Calculated properties

Within r2SCAN+U, FeO [Ama2] is found to have an enthalpy of formation of -1.28 eV/atom. In the lab, FeO (Fm-3m) shows a formation enthalpy of -65.7 kcal/mol (298 K).
Within DFT (r2SCAN), monoclinic BH6InK2 [P2_1/m, monoclinic] is found to have an enthalpy of formation of -0.35 eV/atom.
Na2AlF5 [P4/mmm] was studied in r2SCAN+rVV10, where its enthalpy of formation equals -3.40 eV/atom.
Within HSE06+D3, monoclinic vanadium technetium chloride (VTcCl6) [C2, monoclinic] is found to have an enthalpy of formation of -1.32 eV/atom.
cubic Cs2I6Po [Fm-3m, cubic] was studied in r2SCAN+rVV10, where its enthalpy of formation equals -1.01 eV/atom.
Within DFT (r2SCAN), rhombohedral CmTiTa3C5 [R3m, rhombohedral] is found to have an enthalpy of formation of -0.68 eV/atom.
hexagonal Cr3P2SiTi3 [P-62m, hexagonal] was studied in DFT (r2SCAN), where its enthalpy of formation equals -0.81 eV/atom.
tetragonal Na-Pt-Be compound Na4Pt2Be [I4/mmm, tetragonal] was studied in r2SCAN+rVV10, where its enthalpy of formation equals -0.14 eV/atom.